Calculated properties

Calculations on polar orthorhombic (Pca21) Hf$_{0.5}$Zr$_{0.5}$O$_2$ with Ce on 12.5% of the cation sites ((001)-oriented film at -2% biaxial strain, single Hf$_{14}$Zr$_{14}$Ce$_4$O$_{64}$ special quasirandom structure) with r²SCAN+rVV10 yield a mean q$_B$(Hf) of 2.73 e.